MgZnO2 [R3m, rhombohedral] (under biaxial strain of +1.2% in the (0001) plane) was studied in r2SCAN+D3(BJ)-ATM, where its V/N equals 11.9 Å^3/atom.